Simulation summary

2H-WS2, Ga substituting for W, at the chemical-potential limit giving the lowest formation energy, Δμ(Ga) = -2.04 eV, Δμ(W) = -2.74 eV (elemental references) by r2SCAN+rVV10 with HSE06 band edges (remark: not checked against measurements) => formation energy in the +1 charge state with the Fermi level at the valence band maximum 4.23 eV, formation energy in the -2 charge state with the Fermi level at the valence band maximum 5.40 eV, formation energy in the -3 charge state with the Fermi level at the valence band maximum 7.00 eV
clean Si(100)-p(2×2) surface with asymmetric dimers, surface Si atom (bonded to 2 Si, and to F and N of the adsorbate; 0.4 Å below the adsorbate-free surface's top heavy atom) beside reacted NF3 (split into N (on Si) and 3 × F (on Si)), surface concentration Γ = 0.85 nm⁻² by r2SCAN+rVV10 (remark: other products may be lower) => minimum Si–Si bond length 2.33 Å, longest Si–Si bond length 2.43 Å, silicon–fluorine bond distance to the adsorbate 1.60 Å, silicon–nitrogen bond distance to the adsorbate 1.80 Å
amorphous TiO2 with 4.1 OH per nm², tricarbonyl(trimethylenemethane)ruthenium adsorbed on a full inhibitor layer of butylphosphonic acid (bound by BuPO3H2 + OH* → PC4H10O3* + H2O; 3.4 per nm²), 1.46 nm² cell by optB88-vdW//r2SCAN+rVV10 (remark: not checked against measurements; one patch of a glass that a learned potential made) => energy of molecular adsorption, with negative values meaning bound -0.95 eV
the reaction Mo((CH3)3CN)2Cl2(g) + 2 HCHO(g) → Mo(s) + 3/2 CH3C(CH2)CH3(g) + 2 HCN(g) + 2 CO(g) + 3 H2(g) + 2 HCl(g) by ωB97M-V with measured sublimation enthalpies (remark: this method missed its lab check) => ΔHr at 298 K 3.76 eV